Calculated properties

Cl_O defect in melt-quenched amorphous InGaZnO₄ (quench rate: 3 K/ps), O site with Ga–O = 1.87 Å, Zn–O = 2.06 Å and In–O = 2.12 Å before defect formation by DD-PBE0 (remark: a learned potential made the glass; not checked against measurements; one site in one model) -> Fermi level, counted upwards from the conduction band minimum, at which the ion takes two electrons and parts into a neutral O vacancy and a distant ion (charge +1) 0.31 eV